First-principles data

Formula & System & Functional & Remark & Result \\
\hline
Si₃Ge:Al (P-4m2, 12.5% of Ge sites, [Al] = 1.5×10²¹ cm⁻³) & ordered-alloy model, periodic arrangement of neutral dopant atoms, cell size and shape as in the undoped r2SCAN bulk & r2SCAN meta-GGA & the same calculation in HSE06 missed its lab check & change from spin-orbit coupling in the optical effective mass (undoped host with as many holes in rigid bands) 2 % \\
Ti-substituted beta-Ga₂O₃ (C2/m, Ga-site fraction 2.5%, dopant concentration 9.5×10²⁰ cm⁻³) & periodic array of neutral dopants, site beside 6 O, at the undoped r2SCAN lattice & r2SCAN meta-GGA & the same calculation in HSE06 missed its lab check; dopant states pin the Fermi level, so the carrier count is an estimate & change from spin-orbit coupling in the optical effective mass (undoped host with as many electrons in rigid bands) 0.0 % \\
boron-doped germanium (Fd-3m) with a substitutional dopant concentration of 8.1×10²⁰ cm⁻³ (1.85 at.%) & periodic array of neutral dopants, at the undoped r2SCAN lattice, conduction band edge taken at L & r2SCAN meta-GGA & the same calculation in HSE06 missed its lab check & change from spin-orbit coupling in the optical effective mass (undoped host with as many holes in rigid bands) 13 % \\
Sb-doped 4H-SiC (P6₃mc, 1.0×10²¹ cm⁻³, 2.08% of C sites substituted) & periodic array of neutral dopants, site beside 4 Si (hexagonal), at the undoped r2SCAN lattice, site symmetry 3m & r2SCAN meta-GGA & the same calculation in HSE06 missed its lab check; another form is close in energy, and other methods may prefer it & change from spin-orbit coupling in the optical effective mass (undoped host with as many electrons in rigid bands) 0.0 % \\
2H-WS2 (P63/mmc) with P on 2.08% of the S sites (7.7×10²⁰ cm⁻³) & bulk layered crystal, periodic array of neutral dopants, at the undoped r2SCAN+rVV10 lattice & r2SCAN on r2SCAN+rVV10 geometries & the same calculation in HSE06 missed its lab check & change from spin-orbit coupling in the optical effective mass (undoped host with as many holes in rigid bands) 0.0 % \\
Ga-doped Si₃Ge (P-4m2, 3.12% of Ge sites substituted, 3.8×10²⁰ cm⁻³) & ordered-alloy model, periodic arrangement of neutral dopant atoms, cell size and shape as in the undoped r2SCAN bulk & r2SCAN meta-GGA & the same calculation in HSE06 missed its lab check & change from spin-orbit coupling in the optical effective mass (undoped host with as many holes in rigid bands) 8 % \\
2H-WSe₂ (P63/mmc) substitutionally doped with vanadium to 5.0×10²⁰ cm⁻³ (3.12% of the tungsten sites) & layered bulk crystal, periodically repeated neutral dopants, lattice parameters fixed at the undoped r2SCAN+rVV10 values & r2SCAN on r2SCAN+rVV10 geometries & the same calculation in HSE06 missed its lab check & change from spin-orbit coupling in the optical effective mass (undoped host with as many holes in rigid bands) -17 % \\
GaAs (F-43m) with Ge on 3.7% of the As sites (8.1×10²⁰ cm⁻³) & periodic array of neutral dopants, at the undoped r2SCAN lattice & r2SCAN meta-GGA & the same calculation in HSE06 missed its lab check & change from spin-orbit coupling in the optical effective mass (undoped host with as many holes in rigid bands) 23 % \\
3C-SiC (F-43m) with P on 3.12% of the Si sites (1.5×10²¹ cm⁻³) & periodic array of neutral dopants, at the undoped r2SCAN lattice & r2SCAN meta-GGA & the same calculation in HSE06 missed its lab check & change from spin-orbit coupling in the optical effective mass (undoped host with as many electrons in rigid bands) 0.0 % \\
hexagonal SiC (4H, P6₃mc) containing 7.6×10²⁰ Sb atoms/cm³ in place of 1.56% of the Si atoms & periodic array of neutral dopants, site beside 4 C (hexagonal), at the undoped r2SCAN lattice, site symmetry 3m & r2SCAN meta-GGA & the same calculation in HSE06 missed its lab check; another form is close in energy, and other methods may prefer it & change from spin-orbit coupling in the optical effective mass (undoped host with as many electrons in rigid bands) 0.0 % \\
Si3Ge (P-4m2) with Ga on 6.25% of the Ge sites (7.5×10²⁰ cm⁻³) & ordered alloy, periodic array of neutral dopants, at the undoped r2SCAN lattice & r2SCAN meta-GGA & the same calculation in HSE06 missed its lab check & change from spin-orbit coupling in the optical effective mass (undoped host with as many holes in rigid bands) 5 % \\
2H-MoSe2 (P63/mmc) with As on 6.25% of the Se sites (2.0×10²¹ cm⁻³) & bulk layered crystal, periodic array of neutral dopants, at the undoped r2SCAN+rVV10 lattice & r2SCAN on r2SCAN+rVV10 geometries & the same calculation in HSE06 missed its lab check & change from spin-orbit coupling in the optical effective mass (undoped host with as many holes in rigid bands) 5 % \\